1. Ti2PBi (P63/mmc): DFT (r2SCAN) a-axis length 3.674 Å, lattice parameter c 12.87 Å
2. ZrSnS2Te2 (P3m1, No. 156), Ga_Sn center (next to 6 S), 1-in-8 replacement: r2SCAN+D3(BJ) a-axis length 3.821 Å, lattice parameter c 25.43 Å, doped-site bond distance d_avg, averaged over the 6 nearest neighbours 2.554 Å, ΔV/V (per-atom volumes) -1.533 %
3. pilsenite (Bi4Te3) (R-3m), Y substituting for Bi (6-fold site), 1 in 16: DFT (r2SCAN) a-axis length 4.460 Å, lattice parameter c 44.02 Å, doped-site bond distance d_avg, averaged over the 6 nearest neighbours 3.112 Å, ΔV/V (per-atom volumes) 0.450 %
4. TiSn2S2Se4 (Cm), P substituting for Se (site 1 of 4), 1 in 12: r2SCAN+D3(BJ) a-axis length 13.65 Å, lattice constant b 3.645 Å, lattice parameter c 9.040 Å, doped-site bond distance d_avg, averaged over the 3 nearest neighbours 2.553 Å, ΔV/V (per-atom volumes) -0.681 %
5. AgCd2InSe4 (I-42m, No. 121), Zr_In center, 1-in-4 replacement: DFT (r2SCAN) a-axis length 6.143 Å, lattice parameter c 12.15 Å, doped-site bond distance d_avg, averaged over the 4 nearest neighbours 2.581 Å, ΔV/V (per-atom volumes) 0.696 %
6. ScOF (P4_12_12, No. 92), Cl_O center, 12.5% Cl-doped: DFT (r2SCAN) a-axis length 4.969 Å, lattice parameter c 6.498 Å, doped-site bond distance d_avg, averaged over the 3 nearest neighbours 2.503 Å, ΔV/V (per-atom volumes) 5.928 %
7. TaNbIn (I4mm), Sn substituting for In, 1 in 9: DFT (r2SCAN) a-axis length 3.501 Å, lattice parameter c 9.403 Å, doped-site bond distance d_avg, averaged over the 10 nearest neighbours 2.986 Å, ΔV/V (per-atom volumes) -0.135 %
8. LiLuPdGe (F-43m, No. 216), Zr_Lu center, 1-in-8 replacement: DFT (r2SCAN) a-axis length 6.390 Å, doped-site bond distance d_avg, averaged over the 8 nearest neighbours 2.731 Å, ΔV/V (per-atom volumes) -0.360 %